DFT results

Formula, System, Functional, Remark, "log10 of the first-order rate constant for reaction of the adsorbed species, in s⁻¹, at 250 °C"
pristine Cu(111), "reaction CoCp(CO)2 → Co(C5H5)(CO)* + CO* (CoCp(CO)2 = dicarbonyl(cyclopentadienyl)cobalt) at a full inhibitor layer of aniline (bound by aniline → C6H6N* + ½ H2; 5.4 per nm²), cell footprint 1.48 nm², gas pressure set to 10 Pa", transition-state theory on rev-vdW-DF2//r2SCAN+rVV10, "not checked against measurements; a surface atom is drawn up, over an unknown barrier; from a constrained structure, not a true saddle; with estimated vibrations", -18.0
amorphous Al2O3 surface bearing 7.2 OH groups per nm², "reaction ZnEt2 → ZnEt* + Et* (ZnEt2 = diethylzinc), cell footprint 1.11 nm², gas pressure set to 10 Pa", transition-state theory on rev-vdW-DF2//r2SCAN+rVV10, "this method missed its lab check on sticking probabilities; an approximate top, which may be no true saddle; one patch of a glass that a learned potential made; other bonds change too; the slab has a lower form; with estimated vibrations", 1.6
"Ru(0001)-(2×2)-O (0.25 ML, hcp sites)", "reaction HfCl4 → HfCl3* + Cl* at a full inhibitor layer of butanethiol (bound by BuSH → C4H9S* + ½ H2; 5.7 per nm²), cell footprint 1.76 nm², gas pressure set to 10 Pa", transition-state theory on optB88-vdW//r2SCAN+rVV10, "not checked against measurements; the inhibitors move aside, over an unknown barrier; the top may be a constrained point on the way into the layer; with estimated vibrations", -13.8
"Mo native oxide, modeled as a-MoO3 with 4.1 OH/nm²", "reaction RuCp2 → Ru(C5H5)* + C5H5* (RuCp2 = bis(cyclopentadienyl)ruthenium), cell footprint 1.46 nm², gas pressure set to 10 Pa", transition-state theory on HSE06-D3(BJ)//r2SCAN+rVV10, r2SCAN+rVV10 missed its lab check on sticking probabilities; a higher saddle may lie on the way; a lower path may exist; a structure isn't fully relaxed; an electron probably moves on adsorption; its electronic state is in doubt; one patch of a glass that a learned potential made; the adsorbed molecule is an ion; the path was followed in a higher electronic state; the saddle covers only part of the step; with estimated vibrations, -23.3
pristine W(110), "reaction HfCp(NMe2)3 → Hf(C5H5)(NMe2)2* + NMe2* (HfCp(NMe2)3 = (cyclopentadienyl)tris(dimethylamido)hafnium) at a full inhibitor layer of octylphosphonic acid (bound by OctPO3H2 → PC8H18O3* + ½ H2; 5.4 per nm²), cell footprint 1.48 nm², gas pressure set to 10 Pa", transition-state theory on rev-vdW-DF2//r2SCAN+rVV10, "not checked against measurements; a structure isn't fully relaxed; a surface atom is drawn up, over an unknown barrier; from a constrained structure, not a true saddle; its electronic state is in doubt; with estimated vibrations", -127.1
amorphous SiO2 surface bearing 4.1 OH groups per nm², "reaction O-[C4H12NSi]* + Mo(NMe2)4 → O-Mo(NMe2)3* + [C4H12NSi]NMe2 (Mo(NMe2)4 = tetrakis(dimethylamido)molybdenum) at a full inhibitor layer of bis(dimethylamino)dimethylsilane (bound by SiMe2(NMe2)2 + H* → SiC4H12N* + C2H7N; 2.1 per nm²), less one molecule per cell,, cell footprint 1.45 nm², gas pressure set to 10 Pa", transition-state theory on optB88-vdW//r2SCAN+rVV10, not checked against measurements; an unconfirmed saddle; one patch of a glass that a learned potential made; the reference layer relaxed to a lower form; the slab has a lower form; with estimated vibrations, -8.6
amorphous HfO2 surface bearing 6.7 OH groups per nm², "reaction Hf(NMe2)4 → HfC8H24N4(H)* (in which the surface's O-H bond parts, with what it took from the surface in brackets; Hf(NMe2)4 = tetrakis(dimethylamido)hafnium) at a full inhibitor layer of FC6H4NH2 (bound by FC6H4NH2 + OH* → C6H5NF* + H2O; 3.3 per nm²), cell footprint 1.19 nm², gas pressure set to 10 Pa", transition-state theory on HSE06-D3(BJ)//r2SCAN+rVV10, not checked against measurements; one patch of a glass that a learned potential made; with estimated vibrations, 5.3
bare TiN(100) surface, "reaction [C7H8N]* + Ru(EtCp)2 → EtCp* + [C7H8N]Ru(EtCp) (Ru(EtCp)2 = bis(ethylcyclopentadienyl)ruthenium) at a full inhibitor layer of p-toluidine (bound by toluidine → C7H8N* + ½ H2; 5.6 per nm²), cell footprint 1.78 nm², gas pressure set to 10 Pa", transition-state theory on optB88-vdW//r2SCAN+rVV10, "not checked against measurements; a surface atom is drawn up, over an unknown barrier; an inhibitor lifts off the surface, over an unknown barrier; from a constrained structure, not a true saddle; its electronic state is in doubt; with estimated vibrations", -67.5